First-principles data

a free-standing (110) film of 4 cation layers cut from rutile (P42/mnm) GeO2, 2×1 cell, with 1 × (3 O replaced by 2 N) on each face per 36 Å² cell
functional: one-shot HSE06 on r2SCAN+rVV10 orbitals and geometries
remark: not checked against measurements; the k-mesh can miss a band edge
ionization energy averaged over both surfaces: 7.64 eV
mean of the top- and bottom-surface EAs: 5.59 eV
calculated energy gap (counting any surface states): 2.06 eV

unsupported 8-cation-layer Hf0.5Zr0.5O2 (001) slab cleaved from the tetragonal P42/nmc phase, orientation referred to a 3.6 Å × 3.6 Å × 5.2 Å cell, cation planes alternately Hf and Zr, 2 surface O per 26 Å² on each face replaced with 2 F apiece
functional: one-shot HSE06 on r2SCAN+rVV10 orbitals and geometries
remark: not checked against measurements; it may have no barrier to the lower form; only metastable; the k-mesh can miss a band edge
ionisation potential referenced to the higher of the two faces' vacuum levels: 9.22 eV
lower of the two faces' vacuum levels minus the valence band edge energy: 9.18 eV
higher-vacuum-level-side electron affinity: 3.45 eV
electron affinity relative to the lower of the film's two vacuum levels: 3.41 eV